compound	space group	case	theory	remark	ΔE_B(Hf 4f) relative to the perfect crystal [eV]
monoclinic HfO2	P2_1/c	fluorine interstitial neighboring a fluorine interstitial, charge -2, atom: Hf with 7 O at 2.05 to 2.30 Å and 1 F at 2.14 Å, 2.1 Å from the defect	HSE06 ΔSCF on r2SCAN geometries	such values missed their lab check, which had only other elements; the frozen core may make Hf's shifts 10 to 20% too large	-0.39